Formula, Space group, Method, Result
Mg3Pt2Al, No. 227, DFT (r2SCAN), size of the Al NMR quadrupolar coupling CQ 7.25 MHz; highest ν_NQR(Al) 2.17 MHz
InTiVBr6, No. 5, r²SCAN+U+rVV10, size of the Ti NMR quadrupolar coupling CQ 49.2 MHz; highest ν_NQR(Ti) 10.3 MHz; Vzz(V) 0.33 ×10²¹ V/m²; EFG asymmetry (V) 0.26; size of the V NMR quadrupolar coupling CQ 0.412 MHz; highest ν_NQR(V) 0.088 MHz